Computed values

## CaAg2Cu9 (space group C2/m), neutral O interstitial, 36-atom cell
BEEF-vdW results
average DOS within approximately ±0.4 eV of the Fermi level: 0.302 states/eV per atom

## Al$_2$La$_3$Mg (space group P-3m1)
HISS results
average DOS within approximately ±0.4 eV of the Fermi level: 0.517 states/eV per atom

## Ca$_3$LaZn$_8$ (space group P3)
HSE06 hybrid DFT results
average DOS within approximately ±0.4 eV of the Fermi level: 0.394 states/eV per atom

## Sc4GaN3 (space group P63/mmc)
HISS+SOC results
average DOS within approximately ±0.4 eV of the Fermi level: 0.167 states/eV per atom

## AlNZr$_3$ (space group Cmcm), B substituting for N, 1 out of 6
r2SCAN meta-GGA results
average DOS within approximately ±0.4 eV of the Fermi level: 0.579 states/eV per atom

## Cr$_2$Mn$_3$V$_4$ (space group P-3m1), neutral vacancy on the vanadium sublattice (next to 3 Cr, 7 Mn and 4 V), 36-atom supercell
HSE06 hybrid DFT results
average DOS within approximately ±0.4 eV of the Fermi level: 0.468 states/eV per atom

## Co$_2$Ni$_3$Pt$_2$ (space group R-3m)
DFT (PBEsol) results
average DOS within approximately ±0.4 eV of the Fermi level: 1.289 states/eV per atom
spin polarization near the Fermi level: -63.72 %
polycrystalline shear modulus in the Voigt-Reuss-Hill approximation: 113.8 GPa
Young's modulus (Voigt–Reuss–Hill average): 295.2 GPa
stiffness matrix element C11: 437.0 GPa
stiffness matrix element C12: 171.2 GPa

## SrCoGa5 (space group P4/mmm)
r2SCAN+SOC results
average DOS within approximately ±0.4 eV of the Fermi level: 0.397 states/eV per atom